{"formula": "otherwise H-terminated Si(110)", "case": "reaction SiH2Cl2(g) → SiHCl2* + H* (dissociative adsorption) at two top atoms that surface each other across a trough (bare Si and bare Si), 1.25 nm² cell", "xc": "r2SCAN+rVV10", "length of the newly formed Si-Si bond in the product [Å]": 2.36, "r(H-Si), bond formed, in the product geometry [Å]": 1.49}